DFT results

Ra4NiRe2O12 (space group R-3m) was studied in r2SCAN+U shifted to the HSE06 gap, where its n∞ equals 2.28, its electronic dielectric constant equals 5.20, its index of refraction at 589 nm equals 2.39, its optical birefringence (λ → ∞) equals 0.037, its Δn(589 nm) equals 0.036 and its Abbe number (νd) equals 14. Within r2SCAN+U shifted to the HSE06 gap, FeNa₂O₈RaV₂ (space group #12) is found to have a n∞ of 2.01, an electronic dielectric constant of 4.06, an index of refraction at 589 nm of 2.12, an optical birefringence (λ → ∞) of 0.037, a Δn(589 nm) of 0.072 and a direct optical absorption onset E_onset at 1 μm⁻¹ of 2.61 eV. GaGeLi₃O₅ (space group #33) was studied in r2SCAN shifted to the HSE06 gap, where its n∞ equals 1.69, its electronic dielectric constant equals 2.85, its index of refraction at 589 nm equals 1.71, its optical birefringence (λ → ∞) equals 0.010, its Δn(589 nm) equals 0.011 and its Abbe number (νd) equals 49. Rb2LiFeCl6 (space group Fm-3m) was studied in r2SCAN+U shifted to the HSE06 gap, where its n∞ equals 1.82, its electronic dielectric constant equals 3.31, its index of refraction at 589 nm equals 1.90, its Abbe number (νd) equals 10, its direct optical absorption onset E_onset at 1 μm⁻¹ equals 3.14 eV and its calculated blueshift of the absorption onset from the bandgap equals 0.22 eV. AsSr (space group #189) was studied in r2SCAN+rVV10 shifted to the HSE06 gap, where its n∞ equals 2.73, its electronic dielectric constant equals 7.45, its index of refraction at 589 nm equals 3.28, its optical birefringence (λ → ∞) equals 0.681, its Δn(589 nm) equals 1.303 and its direct optical absorption onset E_onset at 1 μm⁻¹ equals 1.98 eV. Within r2SCAN shifted to the HSE06 gap, O3-NaRhO2 (space group R-3m) is found to have a n∞ of 2.29, an electronic dielectric constant of 5.26, an index of refraction at 589 nm of 2.40, an optical birefringence (λ → ∞) of 0.334, a Δn(589 nm) of 0.392 and an Abbe number (νd) of 15. Cs₂F₆KY (space group #225) was studied in r2SCAN shifted to the HSE06 gap, where its n∞ equals 1.47, its electronic dielectric constant equals 2.16, its index of refraction at 589 nm equals 1.48, its Abbe number (νd) equals 88, its direct optical absorption onset E_onset at 1 μm⁻¹ equals 8.86 eV and its calculated blueshift of the absorption onset from the bandgap equals 0.09 eV. AgCdF₆Y (space group #102) was studied in r2SCAN shifted to the HSE06 gap, where its n∞ equals 1.51, its electronic dielectric constant equals 2.27, its index of refraction at 589 nm equals 1.52, its optical birefringence (λ → ∞) equals 0.023, its Δn(589 nm) equals 0.024 and its Abbe number (νd) equals 66. Within r2SCAN+U+rVV10 shifted to the HSE06 gap, AgCl₄CoRb (space group #11) is found to have a n∞ of 1.75, an electronic dielectric constant of 3.06, an index of refraction at 589 nm of 1.78, an optical birefringence (λ → ∞) of 0.044, a Δn(589 nm) of 0.048 and an Abbe number (νd) of 36. Within r2SCAN shifted to the HSE06 gap, ClCsO₂Se (space group #11) is found to have a n∞ of 1.81, an electronic dielectric constant of 3.29, an index of refraction at 589 nm of 1.91, an optical birefringence (λ → ∞) of 0.402, a Δn(589 nm) of 0.578 and a direct optical absorption onset E_onset at 1 μm⁻¹ of 3.26 eV. Within r2SCAN+rVV10 shifted to the HSE06 gap, Cl₄LiRh (space group #10) is found to have a n∞ of 2.12, an electronic dielectric constant of 4.48, an index of refraction at 589 nm of 2.22, an optical birefringence (λ → ∞) of 0.137, a Δn(589 nm) of 0.150 and an Abbe number (νd) of 12. Within r2SCAN+U shifted to the HSE06 gap, MnSn(BO3)2 (space group R-3) is found to have a n∞ of 1.80, an electronic dielectric constant of 3.22, an index of refraction at 589 nm of 1.82, an optical birefringence (λ → ∞) of 0.079, a Δn(589 nm) of 0.084 and an Abbe number (νd) of 50. In experiments on it, the refractive index is 1.854 (tusionite, at 589 nm). SrTeO₃·H₂O (space group #14) was studied in r2SCAN+rVV10 shifted to the HSE06 gap, where its n∞ equals 1.79, its electronic dielectric constant equals 3.21, its index of refraction at 589 nm equals 1.82, its optical birefringence (λ → ∞) equals 0.106, its Δn(589 nm) equals 0.118 and its Abbe number (νd) equals 35. Within r2SCAN+U shifted to the HSE06 gap, CoLuO₂ (space group #166) is found to have a n∞ of 2.39, an electronic dielectric constant of 5.72, an index of refraction at 589 nm of 2.89, an optical birefringence (λ → ∞) of 0.452, a Δn(589 nm) of 1.124 and a direct optical absorption onset E_onset at 1 μm⁻¹ of 1.96 eV. Bi2FeSnO6 (space group P21/c) was studied in r2SCAN+U shifted to the HSE06 gap, where its n∞ equals 2.39, its electronic dielectric constant equals 5.71, its index of refraction at 589 nm equals 2.50, its optical birefringence (λ → ∞) equals 0.055, its Δn(589 nm) equals 0.060 and its Abbe number (νd) equals 16. Br₈Co₂RbSr (space group #2) was studied in r2SCAN+U+rVV10 shifted to the HSE06 gap, where its n∞ equals 2.05, its electronic dielectric constant equals 4.20, its index of refraction at 589 nm equals 1.84, its optical birefringence (λ → ∞) equals 0.373, its Δn(589 nm) equals 0.508 and its direct optical absorption onset E_onset at 1 μm⁻¹ equals 0.99 eV.